Calculations on V$_{Zn}^{0}$ (5-fold site) in Au$_{4}$Ba$_{2}$GaZn$_{3}$ (P$\bar{4}$m2) (30-atom cell, from the pure elements) with hybrid DFT (HSE06) (remark: doubtful: it includes the strain energy of another functional's geometry) yield an E$_{form}$ of 0.51 eV.
With DFT-PBEsol, we obtain for InPtSr (P$\bar{6}$2m) a bulk modulus B$_{0}$ of 73 GPa.
Calculations on V$_{Pt}^{0}$ (site 2 of 3) in Ca$_{2}$Pt$_{4}$Si$_{3}$Zn (P$\bar{4}$m2) (40-atom cell) with hybrid DFT (HSE06) yield a density of states N(E) averaged over approximately E$_{F}$ ± 0.4 eV of 0.394 states/eV per atom.
With DFT (LDA), we obtain for a neutral Sc interstitial in Sc3Se (Pnma) (32-atom cell) a density of states N(E) averaged over approximately E$_{F}$ ± 0.4 eV of 1.089 states/eV per atom.
Calculations on CaO$_{4}$SiSr (P2$_{1}$/m) with DFT-PBEsol yield a calculated maximum bandgap in the neighbourhood of the Fermi energy of 4.636 eV and a calculated electronic gap between occupied and empty levels of 4.636 eV.
With N12, we obtain for a (100)-oriented BiCa$_{2}$CdSb surface (Cmc2$_{1}$) (9.3 Å film) (remark: doubtful: it includes the strain energy of another functional's geometry) a surface energy σ of 0.69 J/m².
Calculations on the (100) surface of Ga5P2AsSb2 (Imm2) (8.1 Å film) with SG4 yield an ionization potential (IP) of 4.52 eV.
With DFT-PBEsol, we obtain for the (110) surface of KBaHgSb (F-43m) (8.7 Å film) a surface energy σ of 0.39 J/m².
With BEEF-vdW, we obtain for PS$_{3}$Zn (R$\bar{3}$) an average volume per atom of 21.6 A^3/atom.
With rVV10, we obtain for ZrTi2Sn2S10 (C2/m) a bulk modulus B$_{0}$ of 36 GPa.
Calculations on a neutral Mg vacancy (site 2 of 4) in MgZnSe2 (Cm) (32-atom cell) with hybrid DFT (HSE06) yield a calculated maximum bandgap in the neighbourhood of the Fermi energy of 1.866 eV, a calculated electronic gap between occupied and empty levels of 0.052 eV, a total spin magnetic moment of the cell of 2 μB and a maximum atom-resolved spin moment of 0.353 μB.
Calculations on BaSr3Ir4 (Pm) with optB88-vdW yield a density of states N(E) averaged over approximately E$_{F}$ ± 0.4 eV of 0.546 states/eV per atom.
With r2SCAN+SOC, we obtain for a (10$\bar{1}$0)-oriented AlGa$_{2}$Pt$_{2}$ surface (P$\bar{3}$m1) (11.0 Å film) a density of states N(E) averaged over approximately E$_{F}$ ± 0.2 eV of 0.306 states/eV per atom.
With GAM, we obtain for a neutral Nb vacancy in TiNbCAs (P63mc) (32-atom cell, from the pure elements) (remark: doubtful: it includes the strain energy of another functional's geometry) an E$_{form}$ of 4.24 eV.
Calculations on Co3Si (Cmcm) with DFT (r2SCAN) yield a cell parameter a of 6.197 Å, a cell length b of 7.351 Å, a c-axis lattice parameter of 3.682 Å, a ρ$_{calc}$ of 8.113 g/cm³, a mean nearest-neighbour distance of 2.320 Å and a closest atom–atom distance of 2.304 Å.
With DFT-PBEsol, we obtain for a neutral Pd vacancy (site 1 of 3) in La3Pd4 (R-3) (28-atom cell) a density of states N(E) averaged over approximately E$_{F}$ ± 0.4 eV of 0.648 states/eV per atom.
With hybrid DFT (HSE06), we obtain for the (10-10) surface of Ca3NiIn3Ge2 (P-62m) (12.6 Å film) a work function of 3.27 eV.
With DFT-PBEsol, we obtain for PtCoNi6 (Pmm2) a density of states N(E) averaged over approximately E$_{F}$ ± 0.4 eV of 1.465 states/eV per atom, a spin polarisation near the Fermi level of -65.71 % and a maximum atom-resolved spin moment of 1.848 μB.
Calculations on a (101)-oriented AlRh$_{5}$Ti$_{4}$ surface (P4/mmm) (8.6 Å film) with hybrid DFT (HSE06) yield a calculated VBM–CBM gap of 0.00 eV.
Calculations on a (110)-oriented BiInPd$_{2}$Ti$_{2}$ surface (I$\bar{4}$2d) (8.8 Å film) with MS1 yield a work function of 4.00 eV.
With DFT (r2SCAN), we obtain for a (100)-oriented CoFe$_{2}$Pt surface (I$\bar{4}$m2) (5.4 Å film) a density of states N(E) averaged over approximately E$_{F}$ ± 0.2 eV of 0.836 states/eV per atom, a spin polarisation near the Fermi level of -60.09 % and a maximum atom-resolved spin moment of 3.289 μB.
With DFT (LDA), we obtain for a (11$\bar{2}$0)-oriented Al$_{2}$As$_{2}$Sr surface (P6$_{3}$/mmc) (8.0 Å film) an ionization potential (IP) of 3.68 eV.
With HSE06+D3, we obtain for an atomically thin sheet of Pt$_{2}$S$_{2}$Se$_{4}$Zr (Cm) (2 layers) a calculated minimum direct band gap of 1.752 eV.
Calculations on a (11$\bar{2}$0)-oriented KPZn surface (P$\bar{6}$m2) (12.1 Å film) with r2SCAN+rVV10 yield an electron affinity χ of 2.28 eV.
Calculations on AgBaF$_{5}$ (P$\bar{1}$) with r2SCAN+D3(BJ)-ATM (remark: doubtful) yield a directionally averaged hole effective mass (harmonic mean) of 6.977 mₑ.
Calculations on AlInN$_{4}$Sc$_{2}$ (Pm) with AM05 (remark: doubtful: it includes the strain energy of another functional's geometry) yield a mixing energy relative to ScInN$_{2}$ and ScAlN$_{2}$ in the Pmc21 structure of 38.70 meV atom⁻¹.
With DFT-PBEsol, we obtain for Mo$_{P}$ in CuN$_{2}$P (I$\bar{4}$2d) (10% Mo) a total spin magnetic moment of the cell of 1 μB.
With MS0, we obtain for a (010)-oriented O$_{4}$PtSn surface (Cmmm) (9.9 Å film) a work function of 6.14 eV.
With hybrid DFT (HSE06), we obtain for the (001) surface of CuIn2Sb2 (P21/c) (11.2 Å film) a calculated VBM–CBM gap of 0.00 eV.
Calculations on Pt$_{Cu}$ in AlCoCu (P3m1) (11.1% Pt) with DFT-PBEsol yield a density of states N(E) averaged over approximately E$_{F}$ ± 0.4 eV of 0.838 states/eV per atom, a spin polarisation near the Fermi level of -37.37 %, a total spin magnetic moment of the cell of 8.696 μB and a maximum atom-resolved spin moment of 0.994 μB.
With DFT (r2SCAN), we obtain for Ga$_{P}^{0}$ (next to 2 Ga and 2 In) in Ga$_{2}$InP$_{3}$ (P2) (24-atom cell) an average displacement of first-nearest-neighbor atoms away from the defect site of 0.061 Å and a maximum host-atom displacement Δr$_{max}$ of 0.154 Å.
With MACE-MPA-0 (machine-learned potential), we obtain for V$_{Cu}^{0}$ in CuTi$_{2}$W (P4/mmm) (32-atom cell, from the pure elements) an E$_{form}$ of 1.70 eV.